DFT results

We ran DFT-r2SCAN on alpha-UNa2O4 (under +3% shear between [010] and [100]) and found that its calculated direct band gap is 2.144 eV.
When trigonal Rh2SrBa3O9 (P-3m1) is calculated with DFT-HSE06, the magnetic moment per atom is 0.27 Bohr magnetons per atom.
We ran DFT-PBEsol on trigonal AcLi2NaP2 (P-3m1) and found that its average volume per atom is 19.8 Å³/atom.
In experiments on Ni2YB2C (I4/mmm), a = 3.527, c = 10.553 Å (100 K). When tetragonal Ni2YB2C (I4/mmm) is calculated with DFT-r2SCAN, the lattice parameter a is 3.523 Å, the lattice constant c is 10.38 Å, the ρ is 6.181 g cm⁻³, the mean nearest-neighbor separation is 1.855 Å, the shortest Ni–neighbor distance in the first coordination shell is 2.078 Å and the longest Ni–X distance (X = first-shell neighbor) is 2.078 Å.
We ran HSE06+D3(BJ) on C14H10N4O4 (P-1) (at 1 GPa) and found that its calculated direct band gap is 4.134 eV.
When cubic Al2Fe6O (Fm-3m) (parallel spins) is calculated with AM05, the calculated energy band gap is 0.00 eV.
We ran DFT-PBEsol on AuYO2 (C2/m) (on the lattice of AuBiO2) (remark: doubtful) and found that its harmonic mean of the directional hole effective masses is 1.150 m₀.
We ran DFT-r2SCAN on MgCd6Te7 (R3m) and found that its ρ is 5.389 g cm⁻³, its mean nearest-neighbor separation is 2.830 Å, its lattice parameter a is 4.630 Å, its lattice constant c is 79.27 Å and its mean Cd-site bond distance (CN = 4) is 2.839 Å.
We ran revPBE0 on trigonal ordered ZnSe0.375Te0.625 (P3m1) and found that its calculated direct band gap is 2.260 eV.
When orthorhombic NiPtFe4 (Cmmm) ((001)-plane biaxial strain: +0.8%) is calculated with DFT-PBEsol, the average volume per atom is 11.9 Å³/atom.
When tetragonal PdUSb2 (P4/nmm) ((001)-plane biaxial strain: +1%) is calculated with PBEsol+SOC, the D(E) averaged from about 0.4 eV below to about 0.4 eV above E_F is 1.475 states/eV per atom, the maximum spin magnetic moment on a single atom is 1.448 μB and the maximum absolute site-resolved orbital moment m_orb is 2.466 μB.
We ran MS2 on orthorhombic ordered CdSn0.5Ge0.5As2 (Aem2) (remark: doubtful: it includes the strain energy of another functional's geometry) and found that its energy relative to the I-42m ordering is -2.864 meV atom⁻¹.
We ran DFT-PBEsol on MgNbFe2 (Fm-3m) (remark: doubtful: the cell is unstable against strain in DFT) and found that its incompressibility is 175 GPa.
We ran mBJ on tetragonal Cu2LiSbSe4 (I-42m) and found that its calculated energy band gap is 0.23 eV.
We ran DFT-r2SCAN on orthorhombic AlV3N (Cmcm) and found that its formation enthalpy is -0.73 eV per atom.
When monoclinic C6H4BBrO2 (C2/c) ((001)-plane biaxial strain: -0.75%) is calculated with DFT (LDA), the electron effective mass is 1.62 m₀.